Computed values

compound & space group & system & method & result \\
\hline
CaPdAs & P-6m2 & - & HSE06 & density of states within about 0.2 eV of the Fermi energy 0.364 states/eV per atom; Fermi velocity averaged over the Fermi surface 7.908 10⁵ m/s \\
CuSn & Cmcm & - & r2SCAN & density of states within about 0.2 eV of the Fermi energy 0.316 states/eV per atom; Fermi velocity averaged over the Fermi surface 11.65 10⁵ m/s; isotropically averaged Drude plasma energy 8.414 eV; direction-averaged resistivity scaling figure of merit (ρ0λ) 8.944 10⁻¹⁶ Ω m² \\
HfZrSbP & R3m & - & LAK & density of states within about 0.2 eV of the Fermi energy 0.116 states/eV per atom \\
Ge3LaPt & I4mm & uniaxial strain ε = +1.5% along [001] & r2SCAN & density of states within about 0.2 eV of the Fermi energy 0.250 states/eV per atom; E_strained − E_unstrained 1.748 meV per atom; uniaxial stress (tension positive) 1.687 GPa \\
N4Ru3W & P3m1 & - & AM05 & density of states within about 0.2 eV of the Fermi energy 0.584 states/eV per atom \\
orthorhombic IrV & - & uniaxial strain ε = -1.2% along [010] & r2SCAN & density of states within about 0.2 eV of the Fermi energy 0.502 states/eV per atom; Fermi velocity averaged over the Fermi surface 3.137 10⁵ m/s; E_strained − E_unstrained 2.047 meV per atom; uniaxial stress (tension positive) -3.786 GPa \\
Ag2Au & Cmcm & lattice parameters set to Ag2In values & r²SCAN+rVV10 & density of states within about 0.2 eV of the Fermi energy 0.278 states/eV per atom \\
NbNi2Zn3 & P4/mmm & - & PBEsol & density of states within about 0.2 eV of the Fermi energy 0.508 states/eV per atom; isotropically averaged Drude plasma energy 5.172 eV; Drude plasma frequency for light polarized in the basal plane 5.458 eV; Drude ħω_p (c-axis component) 4.548 eV; direction-averaged resistivity scaling figure of merit (ρ0λ) 10.04 10⁻¹⁶ Ω m²; basal-plane ρλ 8.756 10⁻¹⁶ Ω m² \\
Al2Co3Mo3 & R32 & at 4 gigapascals & r²SCAN+rVV10 & density of states within about 0.2 eV of the Fermi energy 0.825 states/eV per atom \\
TiAgCu & I4mm & - & BEEF-vdW & density of states within about 0.2 eV of the Fermi energy 0.574 states/eV per atom; Fermi velocity averaged over the Fermi surface 2.790 10⁵ m/s; electron spin polarization in an energy window around EF 18.40 %; maximum spin magnetic moment on a single atom 0.402 μB \\
ReRh2 & Cmcm & +2% isotropic strain within the (010) plane & WC & density of states within about 0.2 eV of the Fermi energy 0.680 states/eV per atom \\
Al3Rh & Pm-3n & - & WC & density of states within about 0.2 eV of the Fermi energy 0.168 states/eV per atom \\